Computed values

[r2SCAN] ordered LiIn₀.₅Ga₀.₅S₂ (space group I4̄, No. 82): C44 = 31.50 GPa, Poisson's ratio (Hill) = 0.300, longitudinal acoustic velocity (polycrystalline average) = 4.758 km s⁻¹, polycrystalline shear wave velocity = 2.543 km s⁻¹, Debye temperature ΘD from the average sound velocity = 304.0 K
[HSE06] AgNaO (space group Cmme, No. 67), Co_Ag, 1 out of 8: theoretical largest spacing between adjacent energy levels near the Fermi level = 1.595 eV, theoretical highest occupied to lowest unoccupied eigenvalue gap = 1.595 eV, net spin magnetisation per cell = 2 μB, largest local spin magnetic moment μ_spin = 2.018 μB
[LDA] N₆YZr₅ (space group C2/m, No. 12), (010) surface, 9.7 Å thick film: work function Φ = 3.2 eV
[r2SCAN] BGaInP₃ (space group Imm2, No. 44): lattice constant a = 3.682 Å, lattice parameter b = 3.684 Å, cell length c = 16.57 Å
[r2SCAN] AgSb₅Sn₄ (space group I4/mmm, No. 139), (001) surface, 15.0 Å thick film (remark: doubtful): work function Φ = 4.4 eV
[HSE06] BaRh2P2 (space group I4/mmm), neutral Rh-on-P antisite, 25-atom cell, from the pure elements (remark: doubtful: it includes the strain energy of another functional's geometry): E_f = 0.9 eV
[HSE06] B19 TiPt (space group Pmma): DOS within ~0.4 eV of EF = 0.591 states/eV per atom
[rev-vdW-DF2] Mo₃NbS₄Se₄ (space group Pmm2, No. 25), Sb_Se (next to 3 Mo), 1 out of 8: DOS within ~0.4 eV of EF = 0.491 states/eV per atom
[r2SCAN] Ag₅Au₇ (space group C2/m, No. 12): lattice constant a = 12.41 Å, lattice parameter b = 4.118 Å, cell length c = 9.163 Å
[LDA] ordered Hf₀.₇₅Ti₀.₂₅S₁.₂₅Se₀.₇₅, free-standing 2D crystal: ionization potential = 5.9 eV
[HSE06] CuMoTi (space group P4/nmm, No. 129), Ti_Cu×, calculated in a cell of 24 atoms: DOS within ~0.4 eV of EF = 0.565 states/eV per atom
[PBEsol] As₇PSc₃Y₅ (space group R3m, No. 160): Debye temperature ΘD from the average sound velocity = 375.7 K